At the HSE06 hybrid DFT level, a zirconium vacancy in triclinic Pb4Zr3TiO12 (PZT 75/25) (space group P1, No. 1) (Wyckoff position 1a (0.14, 0.69, 0.37)) shows a transition level above valence band (+4/+1) of 0.63 eV and a transition level below conduction band (+4/+1) of 3.34 eV.